Simulation summary

r2SCAN run on Co3NiN [Pm-3m] finished: net magnetization = 1.1 μB per atom
r²SCAN+rVV10 run on Co3Ge2Si [P6/mmm] finished: net magnetization = 0.0 μB per atom
r2SCAN run on SrCaH2 [R-3m] finished: net magnetization = 0.0 μB per atom
r²SCAN+rVV10 run on Y5IrTe4 [R-3m] finished: net magnetization = 0.0 μB per atom
r2SCAN run on BaHoMn2O6 [P4/mmm] (remark: 4f moments left out) finished: net magnetization = 0.7 μB per atom
r2SCAN run on ThPtIn [P-62m] finished: net magnetization = 0.0 μB per atom
r2SCAN run on CaTl4O2 [P-3m1] finished: net magnetization = 0.0 μB per atom
r²SCAN+rVV10 run on P4S [Pmmn] finished: net magnetization = 0.0 μB per atom
r²SCAN+rVV10 run on CdZnP2S6 [C2] finished: net magnetization = 0.0 μB per atom
r²SCAN+rVV10 run on rock-salt NaF [Fm-3m] finished: net magnetization = 0.0 μB per atom
r²SCAN+D4 run on Bi2Te [P-3m1] finished: net magnetization = 0.0 μB per atom
r2SCAN run on lithium gallium sulfide [P-4m2] finished: net magnetization = 0.0 μB per atom